Calculated properties

Task: estimate the r2SCAN meta-GGA result for MgCoSi in Pnma.
Answer: mean interband ε″ (800–2500 nm) 32

Task: estimate the r2SCAN meta-GGA result for BaSrCaWO₆ in P1̄.
Answer: energy separation between the two highest valence bands 0.00 eV

Q: What does r2SCAN meta-GGA give for V3NiP4 in Pm?
A: The C44 is 90.7 GPa, the C55 is 135 GPa, the C66 is 140 GPa, the C15 is -10.6 GPa, the C25 is -6.5 GPa and the C35 is 2.4 GPa.

Q: What does r2SCAN meta-GGA give for Ni₂Rh in C2/c?
A: The average atomic basin volume of nickel from Bader analysis is 10.6 Å^3 and the average atomic basin volume of rhodium from Bader analysis is 14.4 Å^3.

Task: estimate the r2SCAN meta-GGA result for Zr₆Sb₂As in Amm2.
Answer: EFG Vzz (Sb) 2.43 ×10²¹ V/m², EFG asymmetry parameter η at the Sb site 0.24, absolute value of eQV_zz/h at the antimony nucleus 32.0 MHz, frequency of the uppermost Sb NQR line 9.49 MHz, EFG Vzz (As) -6.23 ×10²¹ V/m² and EFG asymmetry parameter η at the As site 0.01

Task: estimate the r2SCAN+rVV10 result for BaMgSnSb2 in Cmc21.
Answer: σ_abs/V for a small spherical nanoparticle in water at λ = 400–700 nm 12 μm²/μm³ and σ_abs/V for a small spherical nanoparticle in water at λ = 700–1350 nm 3.5 μm²/μm³

Q: What does r2SCAN+rVV10 shifted to the HSE06 gap give for BiCdO₂At in P2₁/m?
A: The refractive index in the long-wavelength limit is 2.42, the ion-clamped dielectric constant is 5.84, the real part of the complex refractive index at 589 nm is 2.58, the optical birefringence (λ → ∞) is 0.164, the double refraction for 589 nm light is 0.193 and the absorption threshold for vertical transitions at α = 1 μm⁻¹ is 2.86 eV.

Q: What does r2SCAN meta-GGA give for Sr₂CoAsN in P4/mmm?
A: The ε2^inter(0.5 eV) is 8.4, the ε2^inter(0.75 eV) is 2.9, the ε2^inter(1 eV) is 3.7, the ε2^inter(1.25 eV) is 4.8, the ε2^inter(1.5 eV) is 6.7 and the ε2^inter(2 eV) is 7.2.

Task: estimate the r2SCAN+rVV10 result for C₆H₁₁NO₂ in P2₁/c.
Answer: computed minimum vertical gap between the valence and conduction bands 5.38 eV

Task: estimate the r2SCAN meta-GGA result for MgTi₂Pd₉ in P4/mmm.
Answer: σ_abs/V for a small spherical nanoparticle in water at λ = 400–700 nm 9.3 μm²/μm³ and σ_abs/V for a small spherical nanoparticle in water at λ = 700–1350 nm 2.3 μm²/μm³

Task: estimate the r2SCAN+rVV10 result for HoPaSe4 in C2/m.
Answer: CBM effective mass 6.40 m_0

Q: What does r2SCAN meta-GGA give for YScRhPd in F4̄3m?
A: The PDOS(EF) of yttrium 4d orbitals per eV per atom of Y is 0.46, the PDOS(EF) of scandium 3d orbitals per eV per atom of Sc is 0.49, the PDOS(EF) of rhodium 4d orbitals per eV per atom of Rh is 0.43 and the PDOS(EF) of palladium 4d orbitals per eV per atom of Pd is 0.18.

Task: estimate the r2SCAN meta-GGA result for Mo3AuN in Pm-3m.
Answer: Mo 4d electron count per atom (filled states) 5.0, occupied Mo 4d band centre relative to EF -2.81 eV, Au 5d electron count per atom (filled states) 9.5, occupied Au 5d band centre relative to EF -5.46 eV, N 2p electron count per atom (filled states) 4.0 and occupied N 2p band centre relative to EF -6.75 eV

Task: estimate the r2SCAN+rVV10 result for Au₃SnBi₂ in Cmcm.
Answer: mean atomic volume 24 Å^3/atom

Q: What does r2SCAN meta-GGA give for Rh₃IrGe₄ in Pm?
A: The lightness (L*) is 75, the CIELAB a* is -2, the yellowness (b*) is 0.00 and the C* value in CIELAB color space is 2.

Task: estimate the r2SCAN meta-GGA result for Sc3RuRh2Ga3 in P-62m.
Answer: C11 191 GPa, C12 132 GPa, C13 118 GPa, C33 121 GPa and C44 52.2 GPa

Q: What does r2SCAN meta-GGA give for BaCuZnF₇ in P2₁/c?
A: The mean atomic volume is 13 Å^3/atom.

Q: What does HSE06 hybrid DFT give for K₂BaCu(NO₂)₆ in Fmmm?
A: The largest unsigned sphere-projected magnetic moment among copper sites is 0.67 Bohr magnetons.

Task: estimate the GW (G0W0 from r2SCAN) result for Ca₆GaN₅ in P6₃/mcm.
Answer: computed Eg 1.8 eV

Task: estimate the r2SCAN meta-GGA result for Cs₂Rb₃ReO₆ in C2/m.
Answer: mean atomic volume 20 Å^3/atom

Task: estimate the r2SCAN meta-GGA result for Y₄SnPS₂ in P2/m.
Answer: C11 140 GPa, C12 42.9 GPa, C13 49.7 GPa, C22 127 GPa, C23 57.3 GPa and C33 132 GPa

Task: estimate the r2SCAN meta-GGA result for Al₇C₃N₃ in P6₃mc.
Answer: ε2^inter(3 eV) 1.0 and ε2^inter(5 eV) 3.4

Q: What does r2SCAN + SOC give for NaZnInF₄ in P2₁/m?
A: The spin-orbit-induced spin splitting in the valence band is 0.00 meV, the α (VB spin splitting) is 0.00 eV Å, the spin-orbit-induced spin splitting in the conduction band is 0.00 meV and the spin-splitting parameter α of the conduction band is 0.00 eV Å.

Q: What does r2SCAN meta-GGA give for TiRhIr₆ in Fm3̄m?
A: The free-carrier plasma energy without interband screening is 7.06 eV, the plasmonic quality factor −ε1/ε2 at 633 nm is 0.27, the solar absorptance αs (opaque) is 26 %, the VLT (10 nm film) is 9 % and the mean interband ε″ (800–2500 nm) is 70.